First-principles data

crystal & system & method & E$_{vac}$ − E$_{F}$ [eV] \\
\hline
TaAlS$_{2}$Se$_{2}$ & 2D form & DFT (PBE) & 5.57 \\